With r2SCAN+U+rVV10, we obtain for AuCoF6 (P-1) a calculated least direct gap of 1.84 eV and a calculated band gap with spin-orbit coupling of 1.75 eV.
With r2SCAN+rVV10, we obtain for GaInSe2Te2Zn (P1) a quadrupole coupling size (In) of 13.7 MHz, a highest NQR line (In) of 2.23 MHz, a field gradient Vzz (Ga) of 0.78 ×10²¹ V/m², a field gradient's asymmetry (Ga) of 0.51, a quadrupole coupling size (Ga) of 3.23 MHz and a highest NQR line (Ga) of 1.68 MHz.
With r2SCAN+rVV10, we obtain for AsBr4Ca8P3 (R-3m) an electron density of states mass of 0.89 m_e, an effective density of conduction states at 300 K of 2.1e+19 per cm³, a distance to the next conduction band of 0.01 eV, a hole mass of 2.0 m_e, a hole density of states mass of 2.9 m_e and an effective density of valence states at 300 K of 1.3e+20 per cm³.
Calculations on Ca2CuHfSe5 (Cmc21) with r2SCAN yield a mean Bader basin volume (Ca) of 14.1 Å³, a mean Bader basin volume (Cu) of 13.6 Å³, a mean Bader basin volume (Hf) of 13.2 Å³ and a mean Bader basin volume (Se) of 30.7 Å³.
With r2SCAN, we obtain for AgAl2Zn (R-3m) a reflectance (450 nm) of 77 %, a reflectance (550 nm) of 74 %, a reflectance (633 nm) of 77 % and a reflectance (650 nm) of 78 %.
Calculations on Sc4Zr2Ge3C3 (C2/c) with r2SCAN yield an energy of formation of -0.83 eV per atom.
Calculations on Ga3GeNi12 (P4/mmm) with r2SCAN yield an electrons per atom (filled shells, Ni 3d) of 8.8, a band centre from the Fermi level (filled shells, Ni 3d) of -2.00 eV, an electrons per atom (filled shells, Ga 4s) of 1.3, a band centre from the Fermi level (filled shells, Ga 4s) of -7.41 eV, an electrons per atom (filled shells, Ga 4p) of 2.5 and a band centre from the Fermi level (filled shells, Ga 4p) of -4.35 eV.
Calculations on L10 NiPd with r2SCAN yield a site moments (Ni) of 0.96 μB and a site moments (Pd) of 0.34 μB.
With r2SCAN, we obtain for DyHoN4Tm2 (P2/m) an electron density of states mass of 0.56 m_e, an effective density of conduction states at 300 K of 1e+19 per cm³, a distance to the next conduction band of 0.00 eV, a hole mass of 0.47 m_e, a hole density of states mass of 1.1 m_e and an effective density of valence states at 300 K of 2.9e+19 per cm³.
Calculations on FFeO (P21) with HSE06 yield a calculated least direct gap of 3.58 eV.
Calculations on C12H12Cl4N2O4 (C2/c) with r2SCAN+rVV10 yield a field gradient Vzz (N) of -10.4 ×10²¹ V/m², a field gradient's asymmetry (N) of 0.05, a quadrupole coupling size (N) of 5.15 MHz and a highest NQR line (N) of 3.93 MHz.
Calculations on AgCa3F20Hf3 (P63/m) with r2SCAN yield an electron mass (along c) of 0.37 m_e.